wet-chemical oxidation of the Ge–Ge bond in the germanium model GeH₂(GeH₃)-GeH₃ with aqueous H₂O₂ as the oxidant, concerted oxidation with 3 additional explicit waters, etchant concentration 1 mol L⁻¹ | ωB97M-V/SMD//B3LYP-D4 (remark: this method missed its lab check) | electronic energy of the transition state relative to the separated reactants (2 Ge-O bonds form, Ge-Ge breaks and O-O breaks) 123.5 kJ/mol
aqueous cleavage of the Ga-O bond of Ga(OH)2(H2O)-OZn(OH)(H2O)2 (a cluster model of an oxide of In, Ga, Zn or Sn, such as IGZO or ITO) by acid hydrolysis with H3O⁺, 3 additional explicit water molecules, 1 M etchant, hydrolysis | ωB97M-V/SMD//B3LYP-D4 (remark: this method missed its lab check; includes the metal's uptake of water; the metal may hold too few waters; forms with a further bridge, which can be much lower, were left out) | electronic energy of the transition state relative to the separated reactants (Ga-O forms, Ga-O breaks and H transfer) -66.2 kJ/mol | ΔE_el(separated reactants → product complex) -122.4 kJ/mol
the aqueous cleavage of the Al-N bond of Al(OH)2(H2O)-NHAl(OH)2(H2O) (a cluster model of AlN) by water, 3 further explicit waters, in pure water, hydrolysis | ωB97M-V/SMD//B3LYP-D4 (remark: this method missed its lab check; includes the metal's uptake of water; the metal may hold too few waters; forms with a further bridge, which can be much lower, were left out) | transition-state electronic energy for Al–N bond cleavage relative to separated reactants -18.7 kJ/mol | ΔE_el(separated reactants → product complex) -126.2 kJ/mol